RPBE//r²SCAN+rVV10 run on Si(110), with one H on each top Si atom, etch step (*Si)(*SiH)SiF2 + HF(g) → (*SiH)SiF3 + *SiH (HF breaking the Si-Si back bond; once the site has reacted with 1 HF), 1.25 nm² cell (remark: r2SCAN+rVV10 missed its lab check on barriers; a higher saddle may lie on the way) finished: E_act (adsorbed reactants → TS) = 1.38 eV, energy of the transition state with respect to the infinitely separated reactants = 1.31 eV, activation energy of the reverse reaction = 3.16 eV
rev-vdW-DF2//r²SCAN+rVV10 run on OH-covered a-SiO₂ with 4.1 OH nm⁻², reaction O-H* + (O)2WF4* → (O)3WF3* + HF (later ligand exchange; following O-H* + WF6 → O-WF5* + HF and then O-H* + O-WF5* → (O)2WF4* + HF; the grafted W is bonded to two O of the surface), A = 1.45 nm² per surface cell (remark: r2SCAN+rVV10 missed its lab check on barriers; a higher saddle may lie on the way; may be largely strain; one patch of a glass that a learned potential made) finished: activation energy = 2.04 eV, activation energy of the reverse reaction starting from the adsorbed products = 0.08 eV